DFT results

Experiment gives undoped Zr3N4 (cubic Th3P4 type, I-43d) a band gap of 1.6 eV (direct; spectroscopy combined with theory, soft X-ray spectroscopy). With r2SCAN+SOC, we obtain for Cu_Zr in Th3P4-type Zr3N4 (8.33% Cu substitution) a calculated largest Eg near the Fermi energy of 0.741 eV and a calculated ε(lowest unoccupied) − ε(highest occupied) of 0.000 eV.